First-principles data

When [Ge(C3H4O3)(OH)4]2− in water (octahedral, singlet, ligand bound by 1 alcohol O and 1 carboxyl O; ligand, in any protonation state: L-lactate) is calculated with B3LYP-D4/C-PCM with no outer waters, the interatomic distance between Ge and the ligand's alcohol O is 1.900 Å, the r(Ge–O_carboxyl) is 2.047 Å, the shortest distance from Ge to a coordinated hydroxide oxygen is 1.882 Å and the longest Ge–OH bond is 1.919 Å.